We ran r2SCAN on a Pb-on-Y substitution in perovskite YLaO$_{3}$ (1 in 8) and found that its substitution energy is 7.76 eV.
We ran HSE06+D3(BJ) on a Hg-on-Ga substitution (site 3 of 6) in trigonal Ga$_{6}$TeSe$_{2}$S$_{3}$ [P3m1, #156] (1 in 18) (remark: doubtful: it includes the strain energy of another functional's geometry) and found that its substitution energy is 1.50 eV.
We ran SevenNet-0+D3(BJ) (machine-learned potential) on N substituting for O (site 3 of 4) in CaZrTi2O7 [C2] (1 in 21) and found that its substitution energy is 4.73 eV.
We ran PET-OMAD-S (machine-learned potential) on Ga substituting for Mo in Mo3Ir [Pm-3n] (1 in 24) and found that its substitution energy is -0.17 eV.
We ran PBEsol on a Sr-on-Ba substitution in rhombohedral Ag$_{4}$LaCa$_{2}$Ba [R$\bar{3}$m, #166] (1 in 4) and found that its substitution energy is -0.14 eV.
We ran MS-B86bl on Bi substituting for Mg (site 1 of 3) in Mg3Sc2SiO8 [Cm] (1 in 6) (remark: doubtful: it includes the strain energy of another functional's geometry) and found that its substitution energy is 6.10 eV.
We ran PBEsol on a S-on-P substitution (site 1 of 8) in rhombohedral ordered In$_{0.375}$Al$_{0.625}$P [R3m, #160] (1 in 24) and found that its substitution energy is 0.11 eV.
We ran rVV10 on a Fe-on-Zr substitution in 1T-ZrTe$_{2}$ (1 in 9) and found that its substitution energy is 3.37 eV.